DFT results

[RPBE//r²SCAN+rVV10] chlorinated monoclinic HfO2(-111), with 9.2 Cl per nm², reaction Hf* + 4 Cl* + 4 CH4(g) → Hf vacancy + Hf(CH3)4(g) + 4 HCl(g) at a top Hf atom (originally bonded to 4 O and 3 Cl), 1.31 nm² cell (remark: r2SCAN+rVV10 missed its lab check on which materials etch; includes the strain of a crowded layer; may include a rearrangement of the surface): net reaction energy per atom removed = 6.22 eV
[ωB97M-V//r²SCAN+rVV10] bare (0001) face of alpha-phase Al2O3, reaction Al* + 3 CF3COOH(g) → Al vacancy holding 3 H + Al(CF3COO)3(g) at a top Al atom (originally bonded to 3 O), 1.37 nm² supercell (remark: r2SCAN+rVV10 missed its lab check on which materials etch): net reaction energy per atom removed = -1.91 eV
[HSE06-D3(BJ)//r²SCAN+rVV10] crystalline ZrF4 (C2/c), etch reaction ZrF4(s) + 3 CF3COOH(g) → ZrF(CF3COO)3(g) + 3 HF(g) (remark: only r2SCAN+rVV10 has a lab check's verdict): net reaction energy per atom removed = 2.93 eV
[HSE06-D3(BJ)//r²SCAN+rVV10] α-AlF3(01-12) with one added AlF3 unit, reaction Al* + 3 F* + 2 NH3(g) → AlF3(NH3)2(g) at the added Al atom (originally bonded to 5 F), 1.92 nm² cell (remark: not checked against measurements): net reaction energy per atom removed = 0.48 eV
[rev-vdW-DF2//r²SCAN+rVV10] β-ZrF4(100) with one added ZrF4 unit, reaction Zr* + 4 F* + 3 H(Me2amd)(g) → ZrF(Me2amd)3(g) + 3 HF(g) (Me2amd = N,N'-dimethylacetamidinate) at the added Zr atom (originally bonded to 6 F), 1.54 nm² cell (remark: r2SCAN+rVV10 missed its lab check on which materials etch): net reaction energy per atom removed = 2.82 eV
[r²SCAN+rVV10] bulk HfF4 (C2/c), etch reaction HfF4(s) + Hacnac(g) → HfF3(acnac)(g) + HF(g) (acnac = 4-iminopent-2-en-2-olate): net reaction energy per atom removed = 2.47 eV